{"compound": "near-interface Ga-O bond (regular, non-defective) in SiO2 on polar-face GaN", "system": "0.0 Å into the GaN from interface 1, the Ga face, (0001), of GaN against SiO2, total charge 0, reaction: Ga-O + H2 → Ga-H + H-O", "method": "DFT-r2SCAN", "remark": "one path at one site in one model; an end point may not be fully relaxed; not checked against measurements", "forward barrier [eV]": 0.11, "reverse barrier [eV]": 0.94, "reaction energy (final less initial state) [eV]": -0.83}